{"compound": "formation of the CO⁺/RuI₂(CO)⁻ ion pair in electron collisions with free RuI₂(CO)₂ molecules", "method": "PBE0-D3(BJ)//ωB97X-D3(BJ)", "remark": "not checked against measurements", "thermochemical threshold energy at 0 K [eV]": 12.69}
{"compound": "ferroelectric orthorhombic (Pca2_1) ZrO₂(111) sandwiched between short-circuited Al(111) electrodes", "system": "6 cation monolayers, single-domain state, abrupt contacts to face-centred cubic Al strained onto the film, P defined relative to centrosymmetric cubic fluorite", "method": "LDA on r2SCAN+rVV10 geometries", "remark": "not checked against measurements", "out-of-plane electric field in the film (negative if it opposes the polarization) [MV/cm]": 0.8}
{"compound": "reaction Ru(CH2CHCHCH2)(PhEt)(g) + 16 CH3CH2OH(g) → Ru(s) + 16 CH3CHO(g) + 12 CH4(g)", "system": "PhEt: ethylbenzene", "method": "RPBE//rev-vdW-DF2", "remark": "this method missed its lab check, putting depositions too far uphill", "electronic reaction energy [eV]": -2.25, "reaction free energy with each gas at 1 bar (200 °C) [eV]": -12.32, "reaction free energy with each gas at 1 bar (300 °C) [eV]": -14.01, "reaction free energy with each gas at 1 bar (400 °C) [eV]": -15.70}
{"compound": "HF adsorbed on amorphous SiO2 with 4.1 Si-CH3 per nm²", "system": "coverage 0.69 per nm², intact", "method": "r2SCAN+rVV10", "remark": "one small patch, and a learned potential made the glass", "shortest hydrogen bond (F-H···O, from the adsorbate's H to the acceptor) [Å]": 1.67, "largest change in F-H bond length on adsorption [Å]": 0.023}
{"compound": "formation of the ZrH₂⁺/O⁻ ion pair in electron collisions with free Zr(O)H₂ molecules", "method": "CCSD(T)//ωB97X-D3(BJ)", "remark": "not checked against measurements; some of this molecule's thresholds have a large triples correction", "thermochemical threshold energy at 0 K [eV]": 13.67}
{"compound": "a regular Si-Si bond near the interface of Si4O5N2 on Si(001)", "system": "1.0 Å into the Si from interface 1, total charge 0, reaction: Si-Si + NH3 → Si-NH2 + H-Si", "method": "r2SCAN+rVV10 + transition-state theory with a kT/h prefactor", "remark": "one path at one site in one model; not checked against measurements", "log10 of the zero-point-corrected forward rate per second (at 125 °C)": -14.5, "log10 of the zero-point-corrected forward rate per second (at 400 °C)": -3.1, "log10 of the zero-point-corrected reverse rate per second (at 125 °C)": -6.8, "log10 of the zero-point-corrected reverse rate per second (at 400 °C)": 1.5}
{"compound": "bare W(110)", "system": "C atom (in C5H5; bonded to H and 2 C, and to 2 W of the surface) of the adsorbed product of the step RuCp2 → Ru(C5H5)* + C5H5*, coverage 0.88 per nm²", "method": "r2SCAN ΔSCF on r2SCAN+rVV10 geometries", "remark": "not checked against measurements; the product may have lower forms", "core-level C 1s binding-energy shift (relative to C bonded to H, 2 C and Ru in gaseous RuCp2, after adding the adsorbate-free surface's work function) [eV]": -0.90, "initial-state part of the C 1s shift (relative to C bonded to H, 2 C and Ru in gaseous RuCp2, after adding the adsorbate-free surface's work function) [eV]": 1.71, "final-state (screening) part of the C 1s shift (relative to C bonded to H, 2 C and Ru in gaseous RuCp2, after adding the adsorbate-free surface's work function) [eV]": -2.61}
{"compound": "dissociation of adsorbed H₂ into 2 H adatoms on Mo(110) with CH₂CHCH₂ preadsorbed at 1.8 nm⁻²", "system": "surface cell area 1.12 nm²", "method": "RPBE//rev-vdW-DF2", "activation barrier from the adsorbed reactant [eV]": 0.05, "reverse activation barrier from the separately adsorbed products [eV]": 1.14, "energy of the transition state relative to the gas-phase reactant [eV]": -0.12, "energy of the transition state less that on the clean surface, both relative to the gas [eV]": 0.02}
{"compound": "thermal atomic layer deposition of TiSi₂ from Ti[CH₃CH(CH₃)O]4 and then SiH₃Cl on the silicon-terminated C54-TiSi₂(111) surface", "system": "doses: 10 Pa for 2 s then 100 Pa for 10 s, with 5 s purges", "method": "a mean-field microkinetic model on optB88-vdW//rev-vdW-DF2 (worse than guessing on published processes)", "remark": "this model missed its lab check; the model has no sink for the precursor's carbon, so any that stays limits growth; saturation is unsure, as dense layers rebuild the surface; no growth of TiSi2, with solid SiC favoured; that may be false, as this functional puts deposition too far uphill; not yet steady", "net Si growth per cycle (100 °C) [atoms/nm²]": 0.0069, "net Ti growth per cycle (100 °C) [atoms/nm²]": 0.00}
{"compound": "initial intermediate in aqueous-phase Si–Ge bond breaking by HF in the Si(GeH₃)(OH)₂–GeH₃ cluster model of SiGe", "system": "3 further explicit waters, etchant at 1 mol/L, associative path; at this point: adduct", "method": "ωB97M-V/SMD//B3LYP-D4", "Si-Ge Wiberg bond order (bond to the leaving group)": 0.89, "intrinsic atomic orbital charge on the central Si [e]": 1.23, "intrinsic atomic orbital charge on the leaving Ge [e]": 0.13, "Si-F Wiberg bond order (new bond)": 0.42}
{"compound": "SiH₄* → SiH₃* + H* on O-precovered, Si-terminated tetragonal MoSi₂(112) (12.1 O/nm²)", "system": "surface cell area 1.24 nm²", "method": "harmonic transition-state theory on optB88-vdW//rev-vdW-DF2", "remark": "the same calculation in rev-vdW-DF2 missed its lab check on clean surfaces' barriers; the layer has a lower arrangement that the search missed; the barrier may be too high, as the path starts above the reactants' lowest state; the surface itself rearranges; the layer rearranges into a higher form than its reference, and a lower one may exist; may include a further rebuilding of the surface", "log10 of the reaction probability per collision from the gas (300 °C, if the layer doesn't block it)": -11.5}
{"compound": "reorganized amorphous Ta₂O₅ surface with OH termination after HF adsorption to a coverage of 3.1 nm⁻²", "system": "reaction HF(g) → HF(surface, split or whole), 1.27 nm² surface cell", "method": "rev-vdW-DF2//r2SCAN+rVV10", "remark": "not checked against measurements; one patch of a glass that a learned potential made", "mean reaction energy (from zero up to this coverage) [eV]": -1.33, "mean reaction energy (from 1.6 per nm² up to this coverage) [eV]": -1.34}
{"compound": "wurtzite AlN", "space_group": "P63mc", "system": "Ru on Al's site", "method": "r2SCAN with HSE06 band edges", "remark": "less sure for a partly filled d or f shell; an unsure finite-size correction; the host's gap may be too narrow", "transition level above valence band (+3/+2) [eV]": 0.31, "transition level below conduction band (+3/+2) [eV]": 5.29}
{"compound": "gaseous Nb(OH)⁻", "system": "quartet, anion of: hydroxoniobium", "method": "ωB97X-D3(BJ)", "zero-point energy [eV]": 0.308}
{"compound": "wurtzite AlN with 16.7% In and 16.7% Y on the cation sublattice", "system": "zero stress, one Al₃₂In₈Y₈N₄₈ special quasirandom structure (SQS), single-domain", "method": "r2SCAN+rVV10", "remark": "this method missed its lab check", "piezoelectric constant d33 [pm/V]": 9.5, "piezoelectric constant d31 [pm/V]": -4.2, "piezoelectric constant d15 [pm/V]": -5.2, "piezoelectric constant d33,f of a clamped film (along c) [pm/V]": 6.00}
{"compound": "3C-GaP", "system": "C substituting for Ga (CGa)", "method": "G0W0@r2SCAN + r2SCAN relaxation energies", "remark": "not converged with the cell's size; a charge may not be stable; not checked against measurements", "transition level above valence band (-1/-2) [eV]": 2.41}
{"compound": "wurtzite GaN", "system": "Al-F pair (Al_Ga–Fᵢ), q = -1", "method": "DFT (r2SCAN)", "Bader charge of Ga (mean over 2 atoms 3.4 Å from the defect's centre) [e]": 1.61, "Bader charge of Ga (one atom 3.5 Å from the defect's centre) [e]": 1.61, "Bader charge of Ga (one atom 3.6 Å from the defect's centre) [e]": 1.61}
{"compound": "the reaction CH3CCH* → CH3CC* + H* on Sc/Si-terminated ScSi(010) (axes c < a < b)", "method": "r2SCAN+rVV10//rev-vdW-DF2", "remark": "the same calculation in rev-vdW-DF2 missed its lab check", "activation barrier from the adsorbed reactant [eV]": 0.85, "energy of the transition state relative to the gas-phase reactant [eV]": -1.05}
{"compound": "bare TiN(100) surface", "system": "ordered monolayer of the carboxylic acid C13H26O2 (R-COOH → RCOO* + ½ H2, R = dodecyl), 3.2 × 10¹⁴ molecules/cm², 2 per cell", "method": "optB88-vdW on rev-vdW-DF2 geometries", "remark": "not checked against measurements; noisy by about 0.05 eV", "work function of the uncoated surface [eV]": 3.19}
{"compound": "gaseous GeMe3(NC4H8)", "system": "name: trimethyl(pyrrolidino)germane", "method": "r2SCAN-D4//ωB97X-D3(BJ)", "remark": "not checked against measurements", "vertical ionization energy [eV]": 7.48, "adiabatic ionization energy [eV]": 6.72}
{"compound": "4H-SiC", "space_group": "P6₃mc, #186", "system": "Al-H pair (Al_Si–Hᵢ), lowest-energy configuration for each charge state", "method": "DFT (r2SCAN)", "remark": "the pair may not be bound; not checked against measurements", "transition level above valence band (0/-2) [eV]": 2.14, "pressure coefficient of the transition level's height above the valence band (0/-2) [meV/GPa]": 0, "pressure coefficient of the transition level's depth below the conduction band (0/-2) [meV/GPa]": 2}
{"compound": "otherwise Cl-covered Ge(001)-2×1", "system": "reaction GeH4(g) → GeH3* + H* (dissociative adsorption) at the two atoms of one dimer (bare Ge and bare Ge), 2.56 nm² cell", "method": "transition-state theory on RPBE//r2SCAN+rVV10", "remark": "r2SCAN+rVV10 missed its lab check on barriers", "log10 of the rate of crossing the barrier in s⁻¹ (from the gas at 1 Torr, per free site, 300 °C)": -4.8, "log10 of the rate of crossing the barrier in s⁻¹ (from the gas at 1 Torr, per free site, 400 °C)": -3.5, "log10 of the rate of crossing the barrier in s⁻¹ (from the gas at 1 Torr, per free site, 500 °C)": -2.6}
{"compound": "gas-phase reaction InMe2(NEtMe) → InMe(NEtMe) + Me", "method": "a collision-limit estimate on r2SCAN-D4//PBE0-D3(BJ)", "remark": "not checked against measurements", "log10 of an upper bound on the high-pressure rate constant in s⁻¹ (200 °C)": -8.4, "log10 of an upper bound on the high-pressure rate constant in s⁻¹ (300 °C)": -3.8, "log10 of an upper bound on the high-pressure rate constant in s⁻¹ (400 °C)": -0.5}
{"compound": "O vacancy with added H near the interface of orthorhombic Hf0.5Zr0.5O2(100) on amorphous SiO2", "system": "d = 0.3 Å from interface 1, in the o-Hf₀.₅Zr₀.₅O₂ region", "method": "TASK", "remark": "one site in one model; a metastable level in HSE06; the same calculation in HSE06 missed its lab check", "transition level above valence band of orthorhombic Hf0.5Zr0.5O2 (+1/0) [eV]": 4.59}
{"compound": "reaction COBr(g) → CBr(g) + O(g)", "method": "PBE0-D3(BJ)//ωB97X-D3(BJ)", "remark": "not checked against measurements", "bond dissociation energy at 0 K [eV]": 7.57}
{"compound": "parallel WSe₂ bilayer whose stacking order changes from AbA BcB to AbA CaC as one layer slides over the other", "system": "+1% equibiaxial strain, bottom-up stacking notation, uppercase anions", "method": "r2SCAN+rVV10", "remark": "not checked against measurements", "peak interlayer shear stress [MPa]": 413, "2D elastic constant C11 of one layer [N/m]": 123.1, "2D elastic constant C12 of one layer [N/m]": 24.7}
{"compound": "dissociative ionization of gaseous V(O)H₃ into V(O)H₂ + H⁺ + 2 e⁻ by electron impact", "method": "r2SCAN-D4//ωB97X-D3(BJ)", "remark": "not checked against measurements", "thermochemical threshold energy at 0 K [eV]": 15.87}
{"compound": "NiAl (CsCl prototype), Σ5 (310)[001] symmetric tilt GB, Ag on Al site", "system": "most favorable segregation site, 1 solute per 0.78 nm²", "method": "DFT (r2SCAN)", "shortest Ag-Al distance from the solute [Å]": 2.45, "shortest Ag-Ni distance from the solute [Å]": 2.60, "Bader charge of the Ag solute [e]": -0.78, "Voronoi volume of the Ag solute [Å³]": 14.0}
{"compound": "cubic diamond (C)", "system": "substitutional La impurity (LaC), q = -1", "method": "r2SCAN + T-matrix", "remark": "not checked against measurements", "resonant phonon-scattering frequency [THz]": 4.3}
{"compound": "the reaction RuH2(PF3)4* → RuH2(PF3)3* + PF3* on Al-terminated RuAl(100)", "method": "rev-vdW-DF2", "remark": "this method puts whole depositions too far uphill; an adsorbate has partly split", "reaction energy (each species adsorbed separately) [eV]": -2.33}
{"compound": "tetragonal (P42/nmc) HfO2 with In on 6.25% of the cation sites and Nb on 6.25% of the cation sites", "system": "stress-free, one quasi-random Hf28In2Nb2O64 cell", "method": "r2SCAN+rVV10", "remark": "this method missed its lab check; the tetragonal cell is distorted, and is tetragonal only on average", "energy relative to the polar Pca21 phase [meV per formula unit]": 66.1}
{"compound": "cubic CdTe", "space_group": "F-43m, #216", "system": "shear displacement of 1/2[1-10] across the (110) slip plane", "method": "HSE06 on r2SCAN geometries", "remark": "not checked against measurements", "unstable stacking fault energy (also relaxed sideways) [mJ/m²]": 456}